DFT results

Crystal  Symmetry  Functional  Result  measured
MnOF  C2/m  r²SCAN+U  largest spin moment within a sphere 3.35 μB  -
ZrNb2Al2  P4/mbm  r²SCAN  mean Bader charge (Zr) 1.11 e; mean Bader charge (Nb) -0.03 e; mean Bader charge (Al) -0.53 e  -
BiCuIrO6  Pc  r²SCAN+U  energy above hull 29 meV/atom; density 8.81 g/cm³; formation energy with spin-orbit coupling -0.869 eV/atom  -
SrTi2Pt2  I4/mmm  r²SCAN  shear modulus 43.7 GPa; Young's modulus 116 GPa; Poisson ratio 0.32; density 9.10 g/cm³; hydrostatic bulk modulus 108 GPa; universal anisotropy index 0.16  -
RbCr(SeO4)2  P-3  r²SCAN  Curie Weiss temperature -3.2 K  -
Nb14RhZn  Cmmm  r²SCAN  colour CIELAB (L*) 83; colour CIELAB (a*) 0.00; colour CIELAB (b*) 6; colour CIELAB (C*) 6  -
Ca2MgNi16  R3m  r²SCAN  mean Bader basin volume (Ca) 12.2 Å³; mean Bader basin volume (Mg) 5.1 Å³; mean Bader basin volume (Ni) 13.1 Å³  -
CaScHf2N4  Imma  r²SCAN  quadrupole coupling size (Sc) 4.25 MHz; highest NQR line (Sc) 0.895 MHz  -
CuMgPtO4  Imma  r²SCAN  computed band gap 1.45 eV  -
Sc2Hf3Zn2  R3m  r²SCAN  interband ε2 (0.5 eV) 60; interband ε2 (0.75 eV) 48; interband ε2 (1 eV) 36; interband ε2 (1.25 eV) 28; interband ε2 (1.5 eV) 24; interband ε2 (2 eV) 25  -
ZrZnGe  Pnma  r²SCAN  states at the Fermi level per eV per atom of its element (Zr 4d) 0.31; states at the Fermi level per eV per atom of its element (Zn 3d) 0.005; states at the Fermi level per eV per atom of its element (Ge 4s) 0.003; states at the Fermi level per eV per atom of its element (Ge 4p) 0.040  -
AgSbSeS  R3m  r²SCAN shifted to the HSE06 gap+SOC  refractive index at 589 nm (across c) 4.13; refractive index at 589 nm (along c) 3.50  -
La4SiSbN  Cmcm  r²SCAN+rVV10  elastic constant (C11) 113 GPa; elastic constant (C12) 55.1 GPa; elastic constant (C13) 31.8 GPa; elastic constant (C22) 95.8 GPa; elastic constant (C23) 49.5 GPa; elastic constant (C33) 116 GPa  -
Ba2Cu5Al5  Amm2  r²SCAN  reflectance (450 nm) 56 %; reflectance (550 nm) 57 %; reflectance (633 nm) 60 %; reflectance (650 nm) 59 %  -
CaZnGe  P6_3/mmc  r²SCAN  absorption of a small sphere in water (400 to 700 nm) 16 μm²/μm³; absorption of a small sphere in water (700 to 1350 nm) 1.9 μm²/μm³  -
NaLiPu2S4  Cmcm  r²SCAN  electron density of states mass 18 m_e; effective density of conduction states at 300 K 2e+21 per cm³; distance to the next conduction band of its spin 0.00 eV; hole mass 21 m_e; hole density of states mass 23 m_e; effective density of valence states at 300 K 2.8e+21 per cm³  -
CeHf3N4  R-3m  r²SCAN  states at the Fermi level per eV per atom of its element (Ce 5d) 0.46; states at the Fermi level per eV per atom of its element (Ce 4f) 1.24; states at the Fermi level per eV per atom of its element (Hf 5d) 0.33; states at the Fermi level per eV per atom of its element (N 2p) 0.068  -
C6H16Cl2P2Sn  P-1  r²SCAN+rVV10  band centre from the valence band top (filled shells, H 1s) -5.56 eV; electrons per atom (filled shells, Cl 3p) 5.6; band centre from the valence band top (filled shells, Cl 3p) -1.73 eV  -
Ba2Bi3Sb2  C2/m  r²SCAN+rVV10  colour CIELAB (L*) 79; colour CIELAB (a*) -1; colour CIELAB (b*) 2; colour CIELAB (C*) 2  -
Cs2RbCdF5  Immm  r²SCAN+SOC  r2SCAN gap with the coupling 4.97 eV  -
La5MgRe3O16  P-1  r²SCAN  Neel temperature 15 K; mean field temperature 30 K; Curie Weiss temperature -29 K; magnon bandwidth 7.8 meV; fastest magnon speed 4.9 km/s; slowest magnon speed 0.88 km/s  Curie-Weiss temperature -575 K (pillared perovskite)
CuAu-type In0.5Ga0.5As  -  r²SCAN+rVV10  bulk over shear modulus 1.84; longitudinal sound speed 4.56 km/s; transverse sound speed 2.56 km/s; mean sound speed 2.85 km/s; Debye temperature 289 K; minimum lattice thermal conductivity 0.63 W/(m K)  -
AuSb2S2  P2_1/m  r²SCAN+rVV10  permittivity at 633 nm (ε1) 8.1; permittivity at 633 nm (ε2) 10  -
Y2ZnRhO6  P2_1/c  r²SCAN shifted to the HSE06 gap  computed onset above band gap 0.00 eV; onset of direct absorption at 10 per μm 1.60 eV; direct absorption at 589 nm 11 per μm; efficiency of an ideal solar cell 0.5 μm thick by direct absorption 29.4 %  -
Ca3Y3MgTe8  R-3m  r²SCAN+rVV10  formation energy -1.65 eV/atom  -
Rb3NbF6  P-1  r²SCAN  volume 19.7 Å³/atom  -
La2Si3  P-1  r²SCAN  nearest neighbours (Si–Si) 2.38 Å; nearest neighbours (La–Si) 3.03 Å  -
La4AuO7  C2/m  r²SCAN  formation energy -3.10 eV/atom  -
Sc2CoZn  Fm-3m  r²SCAN+SOC  spin magnetisation 0.09 T  -
Fr3AmF8  I4/mmm  r²SCAN  mean Bader basin volume (Fr) 40.3 Å³; mean Bader basin volume (Am) 13.9 Å³; mean Bader basin volume (F) 15.7 Å³  -
Pd9Zn2Sb  P4/mmm  r²SCAN  electrons per atom (filled shells, Pd 4d) 9.4; band centre from the Fermi level (filled shells, Pd 4d) -2.64 eV; electrons per atom (filled shells, Zn 3d) 10; band centre from the Fermi level (filled shells, Zn 3d) -6.90 eV; electrons per atom (filled shells, Sb 5s) 1.6; band centre from the Fermi level (filled shells, Sb 5s) -9.66 eV  -
NaAc2WO6  R-3  r²SCAN+U  mean Bader basin volume (Na) 7.0 Å³; mean Bader basin volume (Ac) 21.3 Å³; mean Bader basin volume (W) 9.3 Å³; mean Bader basin volume (O) 13.6 Å³  -